DFT results

[HSE06 (partly with r2SCAN force constants) + T-matrix and Boltzmann transport] 4H-SiC (P63mc), Fe on Si's site, 4H polytype, hexagonal (h) Si site, charge -1, 5 unpaired electrons, no free-carrier scattering, 1e20 defects/cm³, averaged over directions (remark: the same calculation in r2SCAN missed its lab check on dopants that give free carriers; the defect's scattering is probably a little low; leaves out scattering by the defect's spin or reorientation): relative reduction in κph (300 K) = 49 %, additional thermal resistivity at 300 K = 2.0 m K/kW
[PBEsol (partly with r2SCAN force constants) + T-matrix and Boltzmann transport] cubic indium sesquioxide, Au substitutional on In, S6-symmetric In site, charge +2, no free-carrier scattering, 1e20 defects/cm³ (remark: the same calculation in r2SCAN missed its lab check on dopants that give free carriers; the defect's scattering is probably a little low): relative reduction in κph (300 K) = 9.4 %, additional thermal resistivity at 300 K = 8.1 m K/kW
[r2SCAN + T-matrix and Boltzmann transport] carbon (C) (Fd-3m), substitutional Ni, charge +1, 1 unpaired electron, no free-carrier scattering, 1e20 defects/cm³ (remark: this method missed its lab check on dopants that give free carriers; leaves out scattering by the defect's spin or reorientation; rough, as its spin state depends on the k-points; rough, as a distortion around the defect is nearly unstable): relative reduction in κph (300 K) = 87 %, additional thermal resistivity at 300 K = 2.9 m K/kW
[HSE06 (partly with r2SCAN force constants) + T-matrix and Boltzmann transport] zincblende gallium(III) arsenide, B substitutional on Ga, neutral, 1e20 defects/cm³ (remark: the same calculation in r2SCAN missed its lab check): relative reduction in κph (300 K) = 28 %, additional thermal resistivity at 300 K = 8.6 m K/kW
[r2SCAN + T-matrix and Boltzmann transport] 2H-aluminum nitride, Fe substitutional on Al, charge +1, 4 unpaired electrons, no free-carrier scattering, 1e20 defects/cm³, averaged over directions (remark: this method missed its lab check on dopants that give free carriers; the defect's scattering is probably a little low; leaves out scattering by the defect's spin or reorientation; sensitive to a small gap between the defect's levels): relative reduction in κph (300 K) = 56 %, additional thermal resistivity at 300 K = 3.7 m K/kW
[PBEsol (partly with r2SCAN force constants) + T-matrix and Boltzmann transport] diamond cubic Si (Fd-3m), Pt on Si's site, charge +1, 1 unpaired electron, no free-carrier scattering, 1e20 defects/cm³ (remark: the same calculation in r2SCAN missed its lab check on dopants that give free carriers; leaves out scattering by the defect's spin or reorientation; rough, as its electronic state depends on the k-points): relative reduction in κph (300 K) = 72 %, additional thermal resistivity at 300 K = 19 m K/kW